Simulation summary

compound & space group & functional & mass density [g/cm³] & ΔE vs. competing phases [meV atom⁻¹] & density of states at the Fermi energy [per eV per atom] \\
\hline
Er4Os7Ge6 & Im-3m & r2SCAN & 14.22 & 15 & 0.88 \\